We ran r2SCAN on ordered Mg0.4Cd0.6Te (space group #119) and found that its bulk elastic modulus is 39 GPa.